Zn2Mg2KAsO3 in Amm2 / SevenNet-0 (machine-learned potential) (remark: doubtful: the cell and its end members may not have kept one structure) / energy of mixing from KZn4AsO3 and KMg4AsO3 in the P-6m2 structure -33.39 meV/atom